Simulation summary

B3LYP-D4/C-PCM gives the transition state in the aqueous cleavage of the Si-O bond of Si(CH2Cl)(CH3)2-OSiH3 (a cluster model of a silylated oxide or low-k film) by water (helped by H3PO4) (3 further explicit waters, etchant at 1 mol/L, direct path with no adduct; at this point: Si-O forms, Si-O breaks and 4 H transfers) a r(Si–O_leaving) of 2.595 Å, a magnitude of the unstable-mode frequency of 131 cm⁻¹, a r(Si–O, forming) of 1.802 Å and a forming bond–leaving group bond angle of 174 °. B3LYP-D4/C-PCM gives the second transition state in the aqueous cleavage of the Si-O bond of Si(OSiH3)(OH)2-OH (a cluster model of SiO2) by H3PO4 with H3O⁺ (3 further explicit waters, etchant at 1 mol/L, its parts already together, associative path; at this point: Si-O breaks) a r(Si–O_leaving) of 2.323 Å and a magnitude of the unstable-mode frequency of 85 cm⁻¹. B3LYP-D4/C-PCM gives the TS2 structure on the Si–O cleavage pathway of Si(OH)2F-OSiH3 (a molecular model of SiO2) reacting with H3PO4 in water (6 further explicit waters, etchant at 1 mol/L, associative path; at this point: H transfer) a r(Si–O_leaving) of 1.850 Å and a magnitude of the unstable-mode frequency of 675 cm⁻¹. B3LYP-D4/C-PCM gives the second transition state in the aqueous cleavage of the Si-O bond of Si(CH2SiH3)(OH)2-OSiH3 (a cluster model of a low-k film or a silane's monolayer) by HF2⁻ (3 further explicit waters, etchant at 1 mol/L, associative path; at this point: Si-O breaks and H transfer) a r(Si–O_leaving) of 2.319 Å and a magnitude of the unstable-mode frequency of 122 cm⁻¹. B3LYP-D4/C-PCM gives the first transition state in the aqueous cleavage of the Si-O bond of Si(OH)3-OSO2OH (a cluster model of SiO2 in sulfuric acid) by HO2⁻ (keeping its O-O bond) (3 further explicit waters, etchant at 1 mol/L, associative path; at this point: Si-O forms) a r(Si–O_leaving) of 1.733 Å, a magnitude of the unstable-mode frequency of 62 cm⁻¹, a r(Si–O, forming) of 2.210 Å and a forming bond–leaving group bond angle of 178 °. B3LYP-D4/C-PCM predicts that the first transition state in the aqueous cleavage of the Si-O bond of SiF3-OHf(OH)3 (a cluster model of a silicate of Hf) by F⁻ (3 further explicit waters, etchant at 1 mol/L, associative path; at this point: Si-F forms) has a r(Si–O_leaving) of 1.572 Å, a magnitude of the unstable-mode frequency of 109 cm⁻¹, a r(Si–F, forming) of 2.340 Å and a forming bond–leaving group bond angle of 84 °. B3LYP-D4/C-PCM gives the second transition state in the aqueous cleavage of the Si-O bond of Si(CH3)(OH)2-OSi(OH)3 (a cluster model of a low-k organosilicate) by F⁻ with NH4⁺ (3 further explicit waters, etchant at 1 mol/L, its parts already together, associative path; at this point: Si-O breaks) a r(Si–O_leaving) of 2.315 Å and a magnitude of the unstable-mode frequency of 159 cm⁻¹. B3LYP-D4/C-PCM predicts that the intermediate in the aqueous cleavage of the Si-O bond of Si(NH2)2(OH)-OSiH3 (a cluster model of silicon oxynitride) by H2PO4⁻ (3 further explicit waters, etchant at 1 mol/L, associative path; at this point: adduct) has a r(Si–O_leaving) of 1.668 Å. B3LYP-D4/C-PCM predicts that TS2 for H3O⁺-promoted hydrolytic cleavage of the Si–O bond of SiF3–OSi(OH)3, a cluster model of SiO2, in water (4 further explicit waters, etchant at 1 mol/L, associative path; at this point: H transfer) has a r(Si–O_leaving) of 1.642 Å and a magnitude of the unstable-mode frequency of 480 cm⁻¹. B3LYP-D4/C-PCM predicts that the fifth transition state in the aqueous cleavage of the Si-O bond of Si(NH2)2(OH)-OSiH3 (a cluster model of silicon oxynitride) by HF with HCl (3 further explicit waters, etchant at 1 mol/L, its parts already together, associative path; at this point: H transfer) has a r(Si–O_leaving) of 1.747 Å and a magnitude of the unstable-mode frequency of 208 cm⁻¹. B3LYP-D4/C-PCM predicts that TS3 for H2O-mediated Si-O bond rupture in Si(OH)F2-OSiH3, a cluster representing SiO2, in aqueous solution (4 further explicit waters, in pure water, associative path; at this point: H transfer) has a r(Si–O_leaving) of 1.839 Å and a magnitude of the unstable-mode frequency of 495 cm⁻¹. B3LYP-D4/C-PCM predicts that INT3 of Si-O bond hydrolysis in the Si(OSiH3)2(OH)-OH cluster model of SiO2 in water (3 further explicit waters, in pure water, associative path; at this point: adduct) has a r(Si–O_leaving) of 1.957 Å. B3LYP-D4/C-PCM predicts that the first transition state in the aqueous cleavage of the Si-O bond of SiF3-OAl(OH)3⁻ (a cluster model of a silicate of Al) by water (helped by H3PO4) (3 further explicit waters, etchant at 1 mol/L, associative path; at this point: Si-O forms and H transfer) has a r(Si–O_leaving) of 1.572 Å, a magnitude of the unstable-mode frequency of 178 cm⁻¹, a r(Si–O, forming) of 2.169 Å and a forming bond–leaving group bond angle of 86 °. B3LYP-D4/C-PCM predicts that the TS3 structure on the aqueous-phase pathway for Si–O scission of Si(OH)2F-OSiH3 (a molecular model of SiO2) by the HF2⁻ anion (6 further explicit waters, etchant at 1 mol/L, associative path; at this point: Si-O breaks) has a r(Si–O_leaving) of 2.215 Å and a magnitude of the unstable-mode frequency of 150 cm⁻¹. B3LYP-D4/C-PCM predicts that the first intermediate in the aqueous cleavage of the Si-O bond of Si(C6H5)(OH)2-OSiH3 (a cluster model of a low-k film or a silane's monolayer) by HF with H3O⁺ (3 further explicit waters, etchant at 1 mol/L, its parts already together, associative path; at this point: adduct) has a r(Si–O_leaving) of 1.649 Å, a silicon–fluorine distance in the new bond of 1.706 Å and an angle subtended at the central atom by the added group and the leaving group of 94 °. B3LYP-D4/C-PCM predicts that TS2 for H3O⁺-promoted hydrolytic cleavage of the Si–O bond of Si(OH)2F–OSi(OH)3, a cluster model of SiO2, in water (no further explicit waters, etchant at 1 mol/L, associative path; at this point: Si-O breaks and H transfer) has a r(Si–O_leaving) of 2.275 Å and a magnitude of the unstable-mode frequency of 136 cm⁻¹. B3LYP-D4/C-PCM predicts that the second transition state in the aqueous cleavage of the Si-O bond of Si(OH)2F-OSi(OH)3 (a cluster model of SiO2) by water (2 further explicit waters, in pure water, associative path; at this point: H transfer) has a r(Si–O_leaving) of 1.728 Å and a magnitude of the unstable-mode frequency of 444 cm⁻¹. B3LYP-D4/C-PCM predicts that the third transition state in the aqueous cleavage of the Si-O bond of Si(OH)2F-OH by HF with H3PO4 (3 further explicit waters, etchant at 1 mol/L, its parts already together, associative path; at this point: Si-O breaks) has a r(Si–O_leaving) of 2.156 Å and a magnitude of the unstable-mode frequency of 125 cm⁻¹. B3LYP-D4/C-PCM gives the intermediate in the aqueous cleavage of the Si-O bond of Si(OH)3-OH by F⁻ (1 further explicit water, etchant at 1 mol/L, associative path; at this point: adduct) a r(Si–O_leaving) of 1.746 Å, a silicon–fluorine distance in the new bond of 1.776 Å and an angle subtended at the central atom by the added group and the leaving group of 178 °. B3LYP-D4/C-PCM gives the first transition state in the aqueous cleavage of the Si-O bond of Si(OH)3-OC(O)CH3 (a cluster model of deposited SiO2) by HF2⁻ (3 further explicit waters, etchant at 1 mol/L, associative path; at this point: Si-F forms and H transfer) a r(Si–O_leaving) of 1.751 Å, a magnitude of the unstable-mode frequency of 172 cm⁻¹, a r(Si–F, forming) of 2.135 Å and a forming bond–leaving group bond angle of 173 °. B3LYP-D4/C-PCM predicts that the second transition state in the aqueous cleavage of the Si-O bond of Si(OH)3-OH by water (2 further explicit waters, in pure water, associative path; at this point: Si-O breaks and 2 H transfers) has a r(Si–O_leaving) of 1.789 Å and a magnitude of the unstable-mode frequency of 461 cm⁻¹. B3LYP-D4/C-PCM gives the fourth transition state in the aqueous cleavage of the Si-O bond of Si(NH2)2(OH)-OSiH3 (a cluster model of silicon oxynitride) by water (helped by NH3) (3 further explicit waters, etchant at 1 mol/L, associative path; at this point: 2 H transfers) a r(Si–O_leaving) of 1.659 Å and a magnitude of the unstable-mode frequency of 1006 cm⁻¹. B3LYP-D4/C-PCM gives the first transition state in the aqueous cleavage of the Si-O bond of Si(OSiH3)(CH3)2-OSiH3 (a cluster model of a low-k organosilicate) by HF with HCl (3 further explicit waters, etchant at 1 mol/L, its parts already together, associative path; at this point: Si-F forms and 3 H transfers) a r(Si–O_leaving) of 1.836 Å, a magnitude of the unstable-mode frequency of 400 cm⁻¹, a r(Si–F, forming) of 1.994 Å and a forming bond–leaving group bond angle of 175 °. B3LYP-D4/C-PCM predicts that the third transition state in the aqueous cleavage of the Si-O bond of Si-OH at a corner of the cube Si8O12, whose other corners bear H (a cluster model of SiO2) by H3PO4 (3 further explicit waters, etchant at 1 mol/L, associative path; at this point: Si-O breaks) has a r(Si–O_leaving) of 2.350 Å and a magnitude of the unstable-mode frequency of 118 cm⁻¹. B3LYP-D4/C-PCM gives the third intermediate in the aqueous cleavage of the Si-O bond of Si(OSiH3)F2-OSiH3 (a cluster model of SiO2) by acid hydrolysis with H3O⁺ (1 further explicit water, etchant at 1 mol/L, associative path; at this point: adduct) a r(Si–O_leaving) of 1.611 Å. B3LYP-D4/C-PCM predicts that the intermediate in the aqueous cleavage of the Si-O bond of Si(OH)3-OAs(OH)2 (a cluster model of arsenic-doped oxide) by water (helped by NH3) (3 further explicit waters, etchant at 1 mol/L, associative path; at this point: adduct) has a r(Si–O_leaving) of 1.809 Å. B3LYP-D4/C-PCM predicts that the second intermediate in the aqueous cleavage of the Si-O bond of SiF3-OSiH3 (a cluster model of SiO2) by water (no further explicit waters, etchant at 1 mol/L, associative path; at this point: adduct) has a r(Si–O_leaving) of 1.960 Å. B3LYP-D4/C-PCM predicts that the second transition state in the aqueous cleavage of the Si-O bond of Si(OH)-O at a corner of the cage Si4O6, whose other corners bear H (a cluster model of SiO2) by water (helped by H3PO4) (3 further explicit waters, etchant at 1 mol/L, associative path; at this point: Si-O breaks and 2 H transfers) has a r(Si–O_leaving) of 2.004 Å and a magnitude of the unstable-mode frequency of 421 cm⁻¹. B3LYP-D4/C-PCM gives the first transition state in the aqueous cleavage of the Si-O bond of Si(OSiH3)3-OH (a cluster model of SiO2) by OH⁻ with N(CH3)4⁺ (3 further explicit waters, etchant at 1 mol/L, its parts already together, associative path; at this point: Si-O forms and H transfer) a r(Si–O_leaving) of 1.649 Å, a magnitude of the unstable-mode frequency of 187 cm⁻¹, a r(Si–O, forming) of 2.400 Å and a forming bond–leaving group bond angle of 79 °. B3LYP-D4/C-PCM predicts that the second transition state in the aqueous cleavage of the Si-O bond of Si(CH3)2-O in the ring Si(CH3)2O(SiH2O)3 (a cluster model of a low-k organosilicate) by acid hydrolysis with H3O⁺ (3 further explicit waters, etchant at 1 mol/L, associative path; at this point: Si-O breaks and H transfer) has a r(Si–O_leaving) of 2.265 Å and a magnitude of the unstable-mode frequency of 53 cm⁻¹. B3LYP-D4/C-PCM gives the second transition state in the aqueous cleavage of the Si-O bond of Si(CH3)(OH)2-OSiH3 (a cluster model of a low-k organosilicate) by acetic acid (3 further explicit waters, etchant at 1 mol/L, associative path; at this point: Si-O breaks) a r(Si–O_leaving) of 2.400 Å and a magnitude of the unstable-mode frequency of 98 cm⁻¹. B3LYP-D4/C-PCM gives the fourth transition state in the aqueous cleavage of the Si-O bond of SiF-O at a corner of the prism Si6O9, on the edge between its two triangles, whose other corners bear H (a cluster model of SiO2) by HF (3 further explicit waters, etchant at 1 mol/L, associative path; at this point: Si-O breaks) a r(Si–O_leaving) of 3.142 Å and a magnitude of the unstable-mode frequency of 36 cm⁻¹.